Calculations on a zinc-on-zirconium substitution in triclinic ordered Hf$_{0.5}$Zr$_{0.5}$O$_{2}$ [P$\bar{1}$, no. 2] (an ordered alloy) with DD-RSH-CAM (remark: this charge state isn't settled) yield a distance from the Zn atom to its nearest neighbour, O (charge +4) of 1.90 Å, a displacement of the Zn atom from the lattice site (charge +4) of 0.88 Å, a distance from the Zn atom to its nearest neighbour, O (charge +2) of 1.95 Å, a displacement of the Zn atom from the lattice site (charge +2) of 0.81 Å, a distance from the Zn atom to its nearest neighbour, O (charge +1) of 2.00 Å and a displacement of the Zn atom from the lattice site (charge +1) of 0.55 Å.

Calculations on V_O with added H near the a-SiO$_{2}$/a-InGaZnO$_{4}$ interface (model 2) (1.7 Å into the amorphous SiO2 from interface 1) with hybrid DFT (HSE06) (remark: one site in one model; includes a wider rearrangement of the stack; the passivant doesn't stay bonded at the defect; an unsure charge correction; not checked against measurements) yield a binding energy (positive if bound) relative to interstitial H 5.0 Å into the amorphous SiO2 (Fermi level at the VBM of amorphous InGaZnO4) of 1.54 eV.

With transition-state theory on ωB97M(2)//PBE0-D3(BJ), we obtain for the gas-phase reaction SiMeCl3 + NH3 → SiMeCl2(NH2) + HCl (remark: not checked against measurements; the barrier from the reactants' complex may be much higher) a log10 of the rate per molecule in s⁻¹ under 100 Pa of the co-reactant (200 °C) of -4.2, a log10 of the rate per molecule in s⁻¹ under 100 Pa of the co-reactant (300 °C) of -3.0 and a log10 of the rate per molecule in s⁻¹ under 100 Pa of the co-reactant (400 °C) of -2.2.

With r2SCAN-D4//ωB97X-D3(BJ), we obtain for gaseous AlH3(CO) (name: carbonyltrihydridoaluminium) (remark: not checked against measurements) a vertical ionization energy of 10.51 eV, an adiabatic ionization energy (the cation is in loosely held pieces) of 8.82 eV, an adiabatic electron affinity of 0.91 eV and an anion vertical detachment energy of 1.73 eV.

Calculations on the reaction Ti-O + H2 → Ti-H + H-O of one molecule with one Ti-O bond in TiO$_{2}$ in non-crystalline form (at one 2.22 Å bond picked as typical, with the attacked Ti bonded to 6 O, and the leaving O to 4 Ti at angles of 101°, 109° and 141° to the bond) with PBE0-D3(BJ) on r2SCAN+rVV10 geometries (remark: the same calculation in r2SCAN+rVV10 missed its lab check on reaction energies; a learned potential made the glass; other bonds change too; the search is unsure in glasses with a metal; reducing the cations instead may be far more favourable; includes a lasting rearrangement of the glass) yield a reaction energy (from the free gas and the empty glass, negative if favourable) of 1.61 eV.

With transition-state theory on rev-vdW-DF2//r2SCAN+rVV10, we obtain for the reaction TiCl4 → TiCl2* + Cl* + Cl* (in which further bonds part too) on clean Mo(110) (1.12 nm² cell, gas at 10 Pa) (remark: this method missed its lab check on sticking probabilities; a higher saddle may lie on the way; an unconfirmed saddle; other bonds change too; the saddle may be that of another motion; with estimated vibrations) a log10 of the reverse rate constant in s⁻¹ (250 °C) of 11.5.

With DD-PBE0, we obtain for N on O's site in amorphous Ga-Zn oxide (Ga:Zn = 2:1) (at an O site originally bonded to Ga at 1.86 Å, Ga at 1.92 Å, Ga at 2.02 Å) (remark: a learned potential made the glass; not checked against measurements, and a related check on crystals missed; one site in one model; includes a lasting rearrangement of the glass) a transition level below conduction band (+1/-1) of 2.08 eV and a transition level above valence band (+1/-1) of 2.01 eV.

With DFT (r2SCAN), we obtain for a pair made of an yttrium-on-hafnium substitution and a hydrogen interstitial defect in monoclinic HfO$_{2}$ (charge 0, C1 symmetry, local vibrational mode: the 2nd highest of 2, a bend or wag of H across its bond to O) a harmonic wavenumber of 905 cm-1 and a harmonic wavenumber (¹⁸O in place of ¹⁶O at an O 0.98 Å from the defect's H) of 902 cm-1.

With transition-state theory on r2SCAN+rVV10 (no better than guessing on published processes), we obtain for the initial uptake of (cyclopentadienyl)tris(dimethylamido)hafnium after the inhibitor methanesulfonic acid (100 Pa; a layer with a one-molecule gap in each cell wherever it stays) on bare W(110) versus amorphous SiO2 with 4.1 OH per nm² (precursor at 10 Pa) (remark: this method missed its lab check on sticking probabilities; first steps on ideal surfaces, not a film's selectivity; one patch of a glass that a learned potential made; the slab has a lower form; this approach missed its lab check on selectivity; uptake on SiO2 is rough; uptake on W(110) is rough) a log10 of the uptake rate on W(110) over that on SiO2 (150 °C) of -20.9 and a log10 of the uptake rate on W(110) over that on SiO2 (250 °C) of -17.1.

Calculations on an antimony-on-zinc substitution in ZnO (charge +2, spin 1/2, about C3v symmetry, nucleus: O with 4 Zn at 1.97 to 2.05 Å, 3.11 Å from the atom with the most spin) with hybrid DFT (HSE06) (remark: this charge is never the stable one) yield a principal ¹⁷O hyperfine value (smallest in size) of -9.18 MHz, a principal ¹⁷O hyperfine value (middle in size) of -9.18 MHz, a principal ¹⁷O hyperfine value (largest in size) of -16.9 MHz and a core-polarization part of the isotropic ¹⁷O hyperfine coupling of 1.77 MHz.

Calculations on an In atom (bonded to 5 O at 2.09 to 2.18 Å) (the lower in coupling of 2 such) in amorphous phase of In-Ga-Zn-O with 2:1:3 cation stoichiometry (defect-free, quenched sample 2) with DFT (r2SCAN) (remark: such values missed their lab check, which had only other elements; a learned potential made the glass) yield a quadrupole coupling C_Q of ¹¹⁵In of 190 MHz and a field-gradient asymmetry η of 0.43.

Calculations on 6.25 cat.% Sn-doped tetragonal ZrO$_{2}$ (P42/nmc) with 1.56% uncompensated O vacancies per O site (stress-free, one quasi-random Zr30Sn2O63 cell) with DFT (r2SCAN) (remark: not checked against measurements) yield a shortest edge of the pseudocubic cell of 5.096 Å, a middle edge of the pseudocubic cell of 5.096 Å and a longest edge of the pseudocubic cell of 5.246 Å.

Calculations on fcc Ca (r2SCAN structure) with PBEsol + Boltzmann transport with a constant relaxation time (remark: the same calculation in r2SCAN missed its lab check on Hall coefficients for a constant mean free path) yield an ordinary weak-field Hall coefficient at 295 K (negative if electron-like) of -2.08 ×10⁻¹⁰ m³/C.

Calculations on the reaction O-WCl4* + H2O → O-WCl3(OH)* + HCl (co-reactant's ligand exchange; following O-H* + WCl5 → O-WCl4* + HCl; the grafted W is bonded to one O and one OH of the surface) on α-cristobalite SiO2(101) with 4.9 single silanols per nm² (1.63 nm² cell) with r2SCAN+rVV10 (remark: the saddle may be that of another motion) yield a W-O distance at the transition state (a bond that the reaction forms) of 1.94 Å, a H-O distance at the transition state (a bond that the reaction forms) of 0.98 Å, a H-Cl distance at the transition state (a bond that the reaction forms) of 1.31 Å, a O-H distance at the transition state (a bond that the reaction breaks, shorter of two) of 1.84 Å, a O-H distance at the transition state (a bond that the reaction breaks, longer of two) of 2.51 Å and a W-Cl distance at the transition state (a bond that the reaction breaks) of 2.68 Å.

With RPBE ΔSCF on r2SCAN+rVV10 geometries, we obtain for an N atom (bonded to 2 C and Si, and to Si of the surface) of intact adsorbed SiH2(NMe2)2 on clean NiSi(010) (Pnma setting, b the shortest axis) (coverage 0.89 per nm²) (remark: its lab check passed, but had no case like this; the thin slab distorts; the surface is metastable, as it has a lower form) a core-level N 1s binding energy (from the Fermi level, calibrated to one measured line) of 399.94 eV.

With PBEsol on rescaled r2SCAN geometries, we obtain for nitrogen trapped by the tantalum vacancy in cubic TaC [Fm$\bar{3}$m, no. 225] (N next to 5 Ta, host C displaced off the lattice sites) (remark: not checked against measurements) a binding energy of interstitial N to the vacancy (positive if they attract, without zero-point energy) of 3.53 eV and a binding energy of interstitial N to the vacancy (positive if they attract, with zero-point energy from r2SCAN) of 3.58 eV.

Calculations on the zirconium–niobium neutral-atom pair in isolation (lowest electronic state found, head-on collision, by centre-of-mass energy) with scalar-relativistic Hartree-Fock (remark: not checked against measurements) yield a distance of closest approach (at 3 eV) of 1.896 Å, a distance of closest approach (at 10 eV) of 1.633 Å, a distance of closest approach (at 30 eV) of 1.408 Å, a distance of closest approach (at 100 eV) of 1.147 Å, a distance of closest approach (at 300 eV) of 0.911 Å and a distance of closest approach (at 1000 eV) of 0.658 Å.

Calculations on the gas-phase reaction Li(OEt) → Li + OEt with CCSD(T)//PBE0-D3(BJ) (remark: not checked against measurements) yield a bond dissociation enthalpy at 298 K of 380.7 kJ/mol.

Calculations on the V(001)/w-Al$_{0.67}$Sc$_{0.33}$N(0001)/V(001) capacitor in short circuit (8 cation planes thick, ordered alloy with zigzag chains of the rarer cation, bcc V strained to fit the film, single domain, at the interface that the polarization points toward) with r2SCAN+rVV10 (remark: not checked against measurements; the electrode is strained by up to 5.4%; an interface reacted) yield an areal density of contacts from the film's Sc to the electrode's V of 15.7 per nm², a shortest length of contacts from the film's Sc to the electrode's V of 2.73 Å and a mean length of contacts from the film's Sc to the electrode's V of 3.16 Å.

With DD-RSH-CAM, we obtain for a phosphorus-on-gallium substitution in CuAu-ordered Ga$_{0.5}$Al$_{0.5}$As [P$\bar{4}$m2, no. 115] (an ordered alloy) a distance from the P atom to its nearest neighbour, As (charge -1) of 2.37 Å and a displacement of the P atom from the lattice site (charge -1) of 1.16 Å.

Calculations on the initial uptake of tris(dimethylamino)silane after the inhibitor aniline (100 Pa; a full layer wherever it stays) on clean W(110) vs. a-Si$_{3}$N$_{4}$ bearing 4.3 NH$_{2}$/nm² and 4.3 NH/nm² (precursor at 10 Pa) with transition-state theory on r2SCAN+rVV10 (no better than guessing on published processes) (remark: this method missed its lab check on sticking probabilities; first steps on ideal surfaces, not a film's selectivity; one patch of a glass that a learned potential made; the reference surface relaxed to a lower form; the slab has a lower form; this approach missed its lab check on selectivity; uptake on W(110) is rough) yield a log10 of the uptake rate on W(110) over that on Si3N4 (150 °C) of 9.3, a log10 of the uptake rate on W(110) over that on Si3N4 (250 °C) of 7.2 and a log10 of the uptake rate on W(110) over that on Si3N4 (350 °C) of 5.9.

Calculations on the reaction TiCl* + H* → Ti* + HCl* on Si-terminated TiSi(210) (axes b < c < a) with RPBE//rev-vdW-DF2 (remark: this method puts whole depositions too far uphill) yield a reaction energy (each species adsorbed separately) of 2.18 eV.

Calculations on fcc Ir with a Σ19 (116)[1$\bar{1}$0] symmetric tilt grain boundary with RPBE (remark: the same calculation in r2SCAN missed its lab check; may depend on the cell's size) yield a grain boundary energy of 1.541 J/m².

With r2SCAN+rVV10, we obtain for tetragonal (P42/nmc) HfO$_{2}$ co-doped with 12.5 at.% Sc and 12.5 at.% Nb (cation basis) (stress-free, one quasi-random Hf24Sc4Nb4O64 cell) a mean Bader charge of Sc of 2.14 e, a mean Bader charge of Hf of 2.74 e, a mean Bader charge of Nb of 2.86 e and a mean Bader charge of O of -1.34 e.